Within LDA+U, CaCuO₆ScSr (space group F4̄3m) (remark: doubtful: the cell and its end members may not have kept one structure) is found to have a Sr₂ScCuO₆–Ca₂ScCuO₆ mixing energy (Fm3̄m endmembers as reference) of 3.345 meV per atom.